* epsilon1-Cu<sub>3</sub>Ge in #59: r²SCAN (remark: metallic, and in good metals electrons carry most of the heat) electronic thermal conductivity by Wiedemann Franz at 300 K (PBEsol) 99 W/(m K), bulk over shear modulus 2.77, longitudinal sound speed 4.92 km/s, transverse sound speed 2.43 km/s, mean sound speed 2.73 km/s, Debye temperature 351 K, minimum lattice thermal conductivity 1.0 W/(m K)
* Sc<sub>2</sub>MgCSb in #123: r²SCAN (remark: metallic, and in good metals electrons carry most of the heat) electronic thermal conductivity by Wiedemann Franz at 300 K 20 W/(m K), bulk over shear modulus 1.29, longitudinal sound speed 6.61 km/s, transverse sound speed 4.08 km/s, mean sound speed 4.50 km/s, Debye temperature 512 K, minimum lattice thermal conductivity 1.2 W/(m K)
* Ta2V3Ge in P63/mmc: r²SCAN (remark: metallic, and in good metals electrons carry most of the heat) electronic thermal conductivity by Wiedemann Franz at 300 K 6.7 W/(m K), bulk over shear modulus 2.83, longitudinal sound speed 5.18 km/s, transverse sound speed 2.54 km/s, mean sound speed 2.85 km/s, Debye temperature 345 K, minimum lattice thermal conductivity 0.94 W/(m K)
* TiVB<sub>2</sub> in #38: r²SCAN (remark: metallic, and in good metals electrons carry most of the heat) electronic thermal conductivity by Wiedemann Franz at 300 K 53 W/(m K), bulk over shear modulus 1.15, longitudinal sound speed 10.2 km/s, transverse sound speed 6.47 km/s, mean sound speed 7.11 km/s, Debye temperature 992 K, minimum lattice thermal conductivity 2.8 W/(m K)
* Zr<sub>4</sub>InC<sub>2</sub>Se in #187: r²SCAN (remark: metallic, and in good metals electrons carry most of the heat) electronic thermal conductivity by Wiedemann Franz at 300 K 39 W/(m K), bulk over shear modulus 1.40, longitudinal sound speed 6.27 km/s, transverse sound speed 3.79 km/s, mean sound speed 4.19 km/s, Debye temperature 481 K, minimum lattice thermal conductivity 1.1 W/(m K)
* Sc<sub>4</sub>Bi<sub>3</sub>Se in #65: r2SCAN+rVV10 (remark: metallic, and in good metals electrons carry most of the heat) electronic thermal conductivity by Wiedemann Franz at 300 K (r2SCAN) 23 W/(m K), bulk over shear modulus 1.67, longitudinal sound speed 4.15 km/s, transverse sound speed 2.39 km/s, mean sound speed 2.65 km/s, Debye temperature 270 K, minimum lattice thermal conductivity 0.58 W/(m K)
* PrNiGe<sub>2</sub> in #63: r²SCAN (remark: metallic, and in good metals electrons carry most of the heat) electronic thermal conductivity by Wiedemann Franz at 300 K 31 W/(m K), bulk over shear modulus 1.89, longitudinal sound speed 4.84 km/s, transverse sound speed 2.70 km/s, mean sound speed 3.00 km/s, Debye temperature 336 K, minimum lattice thermal conductivity 0.80 W/(m K)
* Sr2AuAl7 in P-4m2: r²SCAN (remark: metallic, and in good metals electrons carry most of the heat) electronic thermal conductivity by Wiedemann Franz at 300 K 38 W/(m K), bulk over shear modulus 1.77, longitudinal sound speed 5.09 km/s, transverse sound speed 2.89 km/s, mean sound speed 3.22 km/s, Debye temperature 343 K, minimum lattice thermal conductivity 0.78 W/(m K)